First-principles data

We ran PBEsol on ordered SnSe0.75Te0.25 [R-3m, #166] (remark: without LO-TO splitting) and found that its highest zone-center phonon frequency is 157 cm⁻¹.